cubic Y2IrNi (space group No. 225)
functional: HSE06
density of states within about 0.4 eV of the Fermi energy: 0.424 states/eV per atom